Formula; Space group; Theory; Result
C13H9AgN4O3; Cc; r2SCAN+rVV10; "elastic modulus c44 6.2 GPa; elastic modulus c55 9.3 GPa; elastic modulus c66 13.2 GPa; elastic modulus c15 11.0 GPa; elastic modulus c25 3.5 GPa; elastic modulus c35 1.3 GPa"
La5Ge2P2; Cmce; r2SCAN+rVV10; "elastic modulus c44 27.9 GPa; elastic modulus c55 36.4 GPa; elastic modulus c66 12.3 GPa"
Co5Sr6O15; C2; r2SCAN+U; elastic modulus c46 2.7 GPa
Zn3Pt2IrY3; P-62m; r2SCAN meta-GGA; "elastic modulus c11 156 GPa; elastic modulus c12 88.0 GPa; elastic modulus c13 95.6 GPa; elastic modulus c33 146 GPa; elastic modulus c44 44.2 GPa"